DFT results

Q: What does ωB97X-D3(BJ) give for gaseous Fe(CO)5⁻ (doublet, in loosely held pieces, anion of: pentacarbonyliron)?
A: The shortest Fe-C distance is 1.769 Å.